Simulation summary

formula  system  functional  remark  result
cleavage of adsorbed SiCl4 into adsorbed SiCl3 and one Cl adatom on the Si-terminated (021) face of TiSi2 in the C49 structure (lattice constants ordered a < c < b)  -  r2SCAN+rVV10//rev-vdW-DF2  not checked against measurements  ΔE_rxn (species adsorbed separately) -1.30 eV
a-InGaZnO4 (6.9 OH/nm²)  MoO2Cl2 adsorbed, surface cell area 1.16 nm²  r2SCAN+rVV10  one patch of a glass that a learned potential made; the adsorbed molecule has a nearly broken bond; the slab has a lower form  Δμ per cell on adsorption (positive for positive end outward) -0.33 e Å; ZPVE contribution to the adsorption energy 0.07 eV; harmonic ΔS of adsorption at 250 °C and 1 bar -217 J/(mol K)